DFT results

formula, system, theory, remark, result
the reaction HCl* → Cl* + H* on Si-terminated tetragonal MoSi2(112), -, rev-vdW-DF2, not checked against measurements, ΔrE for separately adsorbed species -1.75 eV
otherwise bare GaP(001)(2×4) mixed-dimer surface, "reaction CH3* + H* → CH4(g) (recombinative desorption) at the two atoms of one dimer (Ga-CH3 and P-H), periodic surface cell, 2.36 nm²", RPBE//r2SCAN+rVV10, not checked against measurements; the surface rearranged as it relaxed, "ΔE to the non-interacting products (reaction energy) -0.20 eV; ΔE_rxn (adsorbed products, before desorption) -0.13 eV; product desorption energy -0.07 eV"
ZrO2 (amorphous), "reaction Zr-O + H2 → Zr-H + H-O of one molecule with one Zr-O bond, one bond selected for low ETS, r = 2.07 Å, CN(attacked Zr) = 6 O, CN(leaving O) = 3 Zr, θ(Zr–O–Zr) = 126° and 129° relative to the bond", rev-vdW-DF2 on r2SCAN+rVV10 geometries, the same calculation in r2SCAN+rVV10 missed its lab check on reaction energies; a learned potential made the glass; other bonds change too; the search is unsure in glasses with a metal; the attacked bond doesn't fully break, product-state energy with the free molecule plus empty glass as the zero of energy (negative = more stable) 0.60 eV
reaction cyclo[CH(SiH)CHCHCHCH]* → cyclo[CH(Si)CHCHCHCH]* + H* on Si-terminated TiSi(210) (axes b < c < a), -, r2SCAN+rVV10//rev-vdW-DF2, not checked against measurements, ΔrE for separately adsorbed species 0.24 eV
"C2H6_ads → 2 CH3_ads on PtSi(011) (Si-term., b < a < c)", -, r2SCAN+rVV10//rev-vdW-DF2, not checked against measurements, ΔrE for separately adsorbed species -2.00 eV
amorphous Si3N4 surface with 4.3 NH2 nm⁻² and 4.3 NH nm⁻², "reaction [C11H19O2]* + Ru(tmm)(CO)3 → [C11H19O2]Ru(tmm)(CO)2* + CO (Ru(tmm)(CO)3 = tricarbonyl(trimethylenemethane)ruthenium) at a full inhibitor layer of 2,2,6,6-tetramethyl-3,5-heptanedione (enol) (bound by Hthd + NH2* → C11H19O2* + NH3; 1.7 per nm²), less one molecule per cell,, simulation cell cross-section 1.16 nm²", rev-vdW-DF2//r2SCAN+rVV10, not checked against measurements; its edge-sharing tetrahedra may be unusually reactive; one patch of a glass that a learned potential made; the reference layer relaxed to a lower form; the slab has a lower form, reaction energy from the separated reactants to the adsorbed products 1.26 eV; overall energy change of reaction from isolated reactants to isolated products 1.27 eV
non-crystalline SiO2 with 4.1 surface OH groups per square nanometer, "reaction O-H* + SiH(NMe2)3 → O-SiH(NMe2)2* + HNMe2 (SiH(NMe2)3 = tris(dimethylamino)silane) at a full inhibitor layer of (dimethylamino)trimethylsilane (bound by SiMe3(NMe2) + H* → SiC3H9* + C2H7N; 2.8 per nm²), less one molecule per cell,, simulation cell cross-section 1.45 nm²", ωB97M-V//r2SCAN+rVV10, not checked against measurements; one patch of a glass that a learned potential made; the slab has a lower form, overall energy change of reaction from isolated reactants to isolated products -0.97 eV
reaction Mo((CH3)3CN)2(N(CH3)2)2* → Mo(CH3C(CH2)(CH3)N)((CH3)3CN)(N(CH3)2)2* + H* on Si-terminated Mo3Si(110), -, rev-vdW-DF2, this method puts whole depositions too far uphill, ΔrE for separately adsorbed species -0.11 eV